According to vdW-DF3-opt2, MgYScAl(110) surface (F4̄3m, #216) (10.0 Å film) has a workfunction of 4.02 eV.

According to HSE03, a freestanding sheet of MgMoF₆ (C2/m, #12) (2 layers) has a net magnetic moment μ of 0.25 μB/atom.

According to DFT-HSE06, a neutral Na vacancy (site 1 of 2) in Na₃GaF₆ (R3̄, #148) (30-atom cell, from the pure elements) (remark: doubtful: it includes the strain energy of another functional's geometry) has an energy of formation of 7.75 eV.

At the MGGAC level, a neutral Pd vacancy (next to 2 Mg, 8 Pd and 2 W) in MgWPd₆ (P4/mmm, #123) (32-atom cell) shows a mean density of states in a window of roughly ±0.4 eV centred on E_F of 0.457 states/eV per atom.

At the N12-SX level, Si substituting for Bi (site 2 of 2) in LaScBi2O6 (R3) (1 in 6) (remark: doubtful) shows a net spin magnetization integrated over the cell of 0.500 Bohr magnetons and a largest local magnetic moment (spin contribution) of 0.028 Bohr magnetons.

According to DFT-HSE06, the (11-20) surface of In5N3P2 (R3m) (7.5 Å film) has a calculated lowest direct band-gap energy E_dir of 1.129 eV.

According to SevenNet-0 (machine-learned potential), Sc₆IrCo₅ (Cmmm, #65) has a bulk elastic modulus of 149 GPa.

At the GAM level, Sc₂As (P6̄2m, #189) shows a mean density of states in a window of roughly ±0.4 eV centred on E_F of 1.013 states/eV per atom.

According to PBEsol+D3(BJ)+SOC, NaBaAgSnSe₄ (I4̄, #82) has a min. optical phonon freq. at Γ (imag. as negative) of 30.13 cm^-1.

According to DFT-r2SCAN, IrSb₂(001) surface (P2₁/c, #14) (12.2 Å film) has a surface energy γ of 1.09 J/m2.

At the r2SCAN+rVV10 level, SrZn₂Sn₂(100) surface (P2₁/m, #11) (14.0 Å film) shows a calculated band gap of 0.00 eV.

According to DFT-HSE06, Hf₄AuZnC₂(112̄0) surface (P6̄m2, #187) (4.9 Å film) has a mean density of states in a window of roughly ±0.2 eV centred on E_F of 0.609 states/eV per atom.

At the PET-OMat-S (machine-learned potential) level, DyTi₂InGa₃ (Fmm2, #42) shows an isotropic shear modulus μ (Hill approximation) of 47.42 GPa, a Hill Young's modulus E_H of 120.2 GPa, a highest zone-center phonon frequency of the computed cell of 268.3 cm^-1, an E_mix (ref. DyTi₂Ga₄ and DyTi₂In₄, both I4/mmm) of 22.16 meV/atom, a ν_H of 0.267 and a polycrystalline longitudinal elastic wave velocity v_l of 4.516 km s⁻¹.

At the HLE17 level, a Zn atom occupying an Al lattice site (site 1 of 4) in Al₇PSb₆ (I4̄m2, #119) (1 in 14) (remark: doubtful) shows a net spin magnetization integrated over the cell of 0.339 Bohr magnetons and a largest local magnetic moment (spin contribution) of 0.045 Bohr magnetons.

At the DFT-r2SCAN level, AuSn₅P₄ (I4/mmm, #139) shows a mean atomic volume of 21.8 Å³/atom.

At the DFT-r2SCAN level, FeRhS₄(010) surface (P2₁/c, #14) (5.5 Å film) (remark: doubtful: it includes the strain energy of another functional's geometry) shows a surface energy γ of 0.73 J/m2.

According to rVV10, As substituting for S (site 2 of 6) in Mo3SnS6Se2 (P3m1) (1 in 18) has a ΔE_sub of 1.55 eV.

According to r2SCAN+D3(BJ)-ATM, HfRuSi(100) surface (Pnma, #62) (12.7 Å film) has a workfunction of 4.75 eV.

At the r2SCAN+rVV10 level, Ba₂RhNi (R3m, #160) shows a mean density of states in a window of roughly ±0.2 eV centred on E_F of 0.451 states/eV per atom, an avg. Fermi velocity v_F of 3.040 10⁵ m/s, a spin polarization P close to the Fermi level of 13.62 % and a largest local magnetic moment (spin contribution) of 0.080 Bohr magnetons.

According to DFT-PBEsol, the neutral O self-interstitial in GdNi₂O₄ (I4₁/a, #88) (28-atom cell) has a maximum host-atom displacement of 0.642 Å.

According to HSE06+D3(BJ), ZrW₂MoSe₈ (Pmm2, #25) (remark: doubtful: it includes the strain energy of another functional's geometry) has an enthalpy of formation of -0.75 eV per atom.

According to DFT-HSE06, a freestanding sheet of Hf₂VS₄Te₂ has a mean density of states in a window of roughly ±0.4 eV centred on E_F of 0.192 states/eV per atom, a spin polarization P close to the Fermi level of 41.57 % and a largest local magnetic moment (spin contribution) of 1.776 Bohr magnetons.

According to DFT-PBEsol, a neutral Ge vacancy in SrRh₆Ge₃Si (P6̄m2, #187) (33-atom cell) has a mean density of states in a window of roughly ±0.4 eV centred on E_F of 0.538 states/eV per atom.

According to DFT-r2SCAN, V₅Sn(100) surface (Cmmm, #65) (6.5 Å film) has an avg. NN distance r_NN of 2.586 Å, an extent of the slab's atomic coordinates along the surface normal of 4.660 Å and a shortest interatomic contact of 2.527 Å.

At the DFT-PBEsol level, Ag₃Te(0001) surface (P6₃/mmc, #194) (4.7 Å film) shows a VBM depth below vacuum of 4.12 eV.

According to DFT-PBEsol, Pt₃SeTe₅ (P31m, #157) has a mean density of states in a window of roughly ±0.2 eV centred on E_F of 0.380 states/eV per atom, an isotropic shear modulus μ (Hill approximation) of 37.12 GPa, a Hill Young's modulus E_H of 93.25 GPa, an elastic modulus C11 of 162.0 GPa, an elastic modulus C12 of 56.12 GPa and an elastic modulus C13 of 38.72 GPa.

At the DFT-PBEsol level, a Hg atom occupying a Zn lattice site in AuCu₄Zn₄ (I4/mmm, #139) (1 in 12) shows a ΔE_sub of 0.70 eV.

According to SevenNet-0 (machine-learned potential), a neutral F interstitial in Ga3Al3N5As (P3m1) (48-atom cell, from the pure elements) has an energy of formation of -2.80 eV.

According to DFT (LDA), a Fe atom occupying an Al lattice site in gamma-TiAl (P4/mmm, #123) (6.25% Fe) has a mean density of states in a window of roughly ±0.4 eV centred on E_F of 0.903 states/eV per atom.

At the SevenNet-0+D3(BJ) (machine-learned potential) level, CdZnSiO4 (P2/m) shows an enthalpy of formation of -1.85 eV per atom.

According to DFT-PBEsol, In₂Al₃GaP₄As₂ (C2, #5) has a calculated Vickers hardness (empirical relation) of 5.819 GPa, a polycrystalline longitudinal elastic wave velocity v_l of 5.626 km s⁻¹, a speed of sound (shear waves, polycrystal) of 3.111 km s⁻¹ and an elastic-constant Debye temperature T_D of 364.3 K.

According to v2-sregTM, Ti₃Rh₄Au(101̄0) surface (R3̄m, #166) (6.3 Å film) has a mean density of states in a window of roughly ±0.2 eV centred on E_F of 0.803 states/eV per atom.